Computed values

optB88-vdW//rev-vdW-DF2 predicts that AlF3 adsorbed on Mo(321) (remark: the same calculation in rev-vdW-DF2 missed its lab check on binding energies) has a harmonic-oscillator adsorption free energy at 10 Pa, 200 °C of -1.42 eV, a harmonic-oscillator adsorption free energy at 10 Pa, 300 °C of -1.17 eV and a harmonic-oscillator adsorption free energy at 10 Pa, 400 °C of -0.93 eV.